When Mg2GeO4 in Pnma is calculated with DFT (r2SCAN), the nearest neighbours (Ge–O) is 1.73 Å and the nearest neighbours (Mg–O) is 2.05 Å.
We ran DFT (r2SCAN) on ZnAl2Se2S2 in C2 and found that its nearest neighbours (Al–S) is 2.27 Å, its nearest neighbours (Zn–S) is 2.36 Å and its nearest neighbours (Al–Se) is 2.38 Å.
We ran r²SCAN+U on LiCrGe2O6 in C2/c and found that its nearest neighbours (Ge–O) is 1.71 Å, its nearest neighbours (Cr–O) is 1.91 Å and its nearest neighbours (Li–O) is 2.10 Å.
When TiSi2O6 in C2/c is calculated with DFT (r2SCAN), the nearest neighbours (Si–O) is 1.61 Å and the nearest neighbours (Ti–O) is 1.82 Å.